CuFe2SnC2O4F12 (C2/c) by r2SCAN+rVV10 => average volume per atom 13.4 Å³/atom
Pt3AgO (P2/m) by r²SCAN => density 16.09 g/cm³, formation energy with respect to competing phases 88 meV per atom, cohesive energy 4.70 eV/atom, DOS(EF) 0.69 per eV per atom
V3Al (Pm-3n) by r2SCAN+rVV10 => formation enthalpy -0.17 eV/atom
ThFe2B2 (P6222) by r²SCAN => largest local moment 0.93 μ_B, Js 0.00 T, Fermi-level spin polarization magnitude 0.00 %, energy advantage of parallel spin alignment over the best alternative arrangement -30 meV per magnetic atom
Hf6Nb2Mn11 (P-6m2) by r²SCAN => density 10.02 g/cm³, formation energy with respect to competing phases 30 meV per atom, cohesive energy 4.69 eV/atom, DOS(EF) 0.71 per eV per atom
MgTiO2 (C2) by r2SCAN+U => B0 164 GPa
InIrO (P-4m2) by r²SCAN => density 13.14 g/cm³, formation energy with respect to competing phases 264 meV per atom, cohesive energy 4.93 eV/atom, DOS(EF) 0.33 per eV per atom
iron diselenide (FeSe2) (Pa-3) by r2SCAN+rVV10 => modulus of rigidity (G) 112 GPa, tensile modulus 261 GPa